Crystal, System, Functional, Remark, Result
amorphous SiO2 surface with OH at an areal density of 4.1 nm⁻², "C atom (in C4H10AlO; bonded to 3 H and Al) of the adsorbed product of the step O-H* + AlMe2(OiPr) → O-AlMe(OiPr)* + CH4, adsorbed at an areal density of 0.69/nm²", HSE06 ΔSCF on r²SCAN+rVV10 geometries, "its lab check passed, but had no case like this; one small patch, and a learned potential made the glass; the surface is metastable, as it has a lower form; the product may have lower forms", "C 1s binding energy (referenced to the vacuum level of the adsorbate-free surface, calibrated to one measured line) 289.16 eV"
an extra Mg atom in amorphous Ta4N5, "relaxed from the largest voids, mean over sites", r2SCAN meta-GGA, "not checked against measurements; a learned potential made the glass; the glass settled further at some sites; an estimate, as the glass settled further at some sites", formation energy in the Mg-rich limit (bulk Mg reference) -0.18 eV
PH3 on Al/Cu-terminated θ-CuAl2(101), -, optB88-vdW//rev-vdW-DF2, the same calculation in rev-vdW-DF2 missed its lab check, adsorption energy (negative values indicate binding) -0.57 eV
LaAlO3 glass, "reaction Al-O + HF → Al-F + H-O of one molecule with one Al-O bond, attack on Al in one AlO4 unit, breaking a representative 1.77 Å bond to O with 1 Al and 3 La neighbors at 98°, 101° and 139° to that bond", PBE0-D3(BJ) on r²SCAN+rVV10 geometries, a learned potential made the glass, computed band gap Eg at Γ of the pristine host (no molecule present) 6.00 eV